Computed values

Within DFT-r2SCAN, Li6MgCl8 (space group P-42m, tetragonal) is found to have a calculated bandgap energy of 6.4 eV. ordered Mg0.5Zn3.5PdO5 (space group P-4m2, tetragonal) was studied in DD-r²SCANH with spin-orbit coupling, where its bandgap difference (lowest direct − fundamental, DD-r2SCANH) equals 0.61 eV. Within r²SCAN's bands fitted to HSE06's (with spin-orbit coupling), cinnabar HgTe (space group P3121, trigonal) (temperature: 300, bands: hse06, carriers: holes, doping: 19) is found to have a band gap used in the calculation (HSE06 with spin-orbit coupling) of 0.91 eV. Within DFT-r2SCAN, TiFe4Co2Al2Si3 (space group P-3m1, trigonal) is found to have a formation energy from the elements of -0.4 eV per atom. Within DFT-r2SCAN, Cr4RuC4 (space group R3m, rhombohedral) is found to have a mass per unit volume of 7.39 g cm⁻³, an energy relative to competing phases of 152 meV per atom, an E_coh of 5.48 eV per atom and a N(EF) of 0.48 per eV per atom. Within DFT-r2SCAN, BaSr2Ca2Ge2N6 (space group C2/m, monoclinic) is found to have a total magnetic moment per atom of 0.0 μB/atom. Within DFT-r2SCAN, the (001) surface of ZrTiN2 (space group I41/amd) is found to have a work function Φ of 2.3 eV. Ca2TiO4 (space group Pnma, orthorhombic) was studied in a learned potential, harmonic, on a structure that the potential relaxed and DFT didn't, where its minimum optical mode frequency at Γ from a machine-learning force field (MLFF, imaginary modes negative) equals 72 cm^-1, its ω_max(Γ) (MLIP, no LO-TO splitting) equals 783 cm^-1, its MLIP-predicted frequency of the softest cell-doubling mode (negative for an unstable mode) equals 52 cm^-1, its MLIP minimum phonon frequency ω_min (negative if imaginary, otherwise 0) equals 0 cm^-1, its highest phonon wavenumber calculated with a machine-learning force field equals 874 cm^-1 and its average phonon frequency from a machine-learning interatomic potential equals 360 cm^-1. Cs14Rb4O7 (space group P-3, trigonal) (wavelength: 633, thickness: 10) was studied in r²SCAN, from the optical spectrum, where its ħω_p (Drude) equals 1.77 eV. InBO2 (space group P41, tetragonal) was studied in DFT-r2SCAN, where its G equals 14 GPa and its tensile modulus equals 36 GPa. A (121)-oriented surface of WReB (space group Ima2, orthorhombic) was studied in DFT-r2SCAN, where its surface formation energy equals 3.0 J/m2. Ag3Sc7O12 (space group P-31m, trigonal) was studied in r²SCAN+rVV10, where its G equals 43 GPa and its tensile modulus equals 116 GPa. HgGa2SiSb4 (space group I-42m) was studied in r²SCAN+rVV10, where its total magnetic moment per atom equals 0.0 μB/atom. Within DFT-r2SCAN, a (100)-oriented surface of CsAu4Ga4 (space group I4/m, tetragonal) (same orientation, cut at a different position) is found to have a surface formation energy of 0.6 J/m2. Within DFT-r2SCAN, Ca4BiSb3 (space group Pm-3m, cubic) is found to have a calculated bandgap energy of 0.0 eV. Within DFT-r2SCAN, Rb3Ag (space group C2/m, monoclinic) is found to have a mass per unit volume of 2.29 g cm⁻³, an energy relative to competing phases of 44 meV per atom, an E_coh of 1.23 eV per atom and a N(EF) of 0.62 per eV per atom. Within r²SCAN+rVV10, ordered WTe0.5Se1.5 (space group P3m1, trigonal) is found to have a volume per atom of 22 A^3/atom. Sc4Os6AlSi (space group P-3m1, trigonal) was studied in DFT-r2SCAN, where its formation energy from the elements equals -0.5 eV per atom. Within DD-r²SCANH with spin-orbit coupling, CuBeSi3As5 (space group P1) is found to have a calculated bandgap energy of 1.2 eV. Within DFT-r2SCAN, LiMgZr4N6 (space group Pmmm, orthorhombic) is found to have a ρph(300 K) along the best-conducting direction (r2SCAN) of 34.37 micro-ohm cm, a resistivity ratio of the least conductive to the most conductive direction at the r2SCAN level of 2.55, a Ziman resistivity ρe-ph at T = 77 K (r²SCAN) of 2.85 micro-ohm cm, a phonon-limited TCR at 300 K of 0.465 % per K, an electron transport lifetime τtr at 300 K (Drude model, r2SCAN) of 11.0 fs and an unscreened plasma frequency ωp from the r²SCAN functional of 3.20 eV. Within the Bethe-Salpeter equation (on r²SCAN's bands), Sn(C2H6)(HF)2F2·2H2O (space group P1) (gap: G0W0) is found to have a BSE binding energy of the lowest singlet exciton of 1.761 eV, an energy of the first bright exciton relative to the lowest singlet exciton of 0.000 meV, an offset above S1 of the lowest singlet exciton that is not optically dark of 0.000 meV, a total oscillator strength of the first bright excitonic transition of 2.54 per nm³, an oscillator strength of the first bright exciton along its strongest polarization direction of 7.6 per nm³ and an E(S1) − E(T1) of 1718.5 meV. Within DFT-r2SCAN, Gd2Sn2O7 (space group Fd-3m) is found to have a mass per unit volume of 7.67 g cm⁻³, an energy relative to competing phases of -91 meV per atom and an E_coh of 5.93 eV per atom. Li3CuS8 (space group C2/m) was studied in DFT-r2SCAN, where its width of the transparency window above the lowest plasmon equals 0.00 eV, its width of the hyperbolic energy window equals 0.35 eV, its chroma equals 6, its perceptual lightness L* equals 62, its CIELAB a* equals -1 and its b* color value (+ yellow, − blue) equals 6. LiInSiS4 (space group Imma, orthorhombic) was studied in r²SCAN+rVV10, where its volume per atom equals 19 A^3/atom.